We ran PBEsol+SOC on Mn2Fe2PdNi [P2/m] and found that its electronic density of states near the Fermi level (within about 0.2 eV) is 0.997 states/eV per atom, its largest on-site spin moment is 3.300 Bohr magnetons and its largest single-atom μ_orb (magnitude) is 0.054 Bohr magnetons.
We ran HSE06 hybrid DFT on zirconium tungsten silicide (ZrWSi) [No. 46] and found that its electronic density of states near the Fermi level (within about 0.2 eV) is 0.381 states/eV per atom.
When ruthenium aluminum silicide (Ru6AlSi) [No. 123] is calculated with r2SCAN meta-GGA, the electronic density of states near the Fermi level (within about 0.2 eV) is 1.557 states/eV per atom.
We ran HSEsol on Bi2Te3-type In2Te3 [R-3m] (-1.2% uniaxial strain along [0001]) and found that its electronic density of states near the Fermi level (within about 0.2 eV) is 0.175 states/eV per atom.
When Pb2Si5C [No. 35] (with the lattice vectors of Sn2Si5C) is calculated with HSE06 hybrid DFT, the electronic density of states near the Fermi level (within about 0.2 eV) is 0.098 states/eV per atom.
When SnHg3SeTe3 [R3m] is calculated with DFT (PBEsol), the electronic density of states near the Fermi level (within about 0.2 eV) is 0.339 states/eV per atom.
We ran SOGGA on strontium lanthanum silver phosphide (SrLaAg2P2) [No. 164] and found that its electronic density of states near the Fermi level (within about 0.2 eV) is 0.385 states/eV per atom.
We ran SCAN on PtPd2 [P-3m1] (+1% biaxial strain in the (0001) plane) and found that its electronic density of states near the Fermi level (within about 0.2 eV) is 1.801 states/eV per atom, its average Fermi velocity is 3.169 10⁵ m/s, its energy relative to the unstrained structure is 2.877 meV atom⁻¹ and its mean biaxial stress (tension positive) is 3.099 GPa.
When Sc4SbGaN2 [P-6m2] is calculated with optB86b-vdW, the electronic density of states near the Fermi level (within about 0.2 eV) is 0.463 states/eV per atom.
When platinum palladium silicide (Pt2PdSi) [No. 69] is calculated with BLYP, the electronic density of states near the Fermi level (within about 0.2 eV) is 0.240 states/eV per atom.
When hafnium nitride (Hf4N) [No. 221] (uniaxial [001] strain of -2.25%, laterally clamped) is calculated with DFT (PBEsol), the electronic density of states near the Fermi level (within about 0.2 eV) is 0.827 states/eV per atom, the energy relative to the unstrained structure is 7.432 meV atom⁻¹ and the axial stress under uniaxial loading (tensile positive) is -6.388 GPa.
We ran optB86b-vdW+SOC on intermetallic PtPd3 [No. 221] (with the lattice vectors of PtNi3) and found that its electronic density of states near the Fermi level (within about 0.2 eV) is 1.309 states/eV per atom.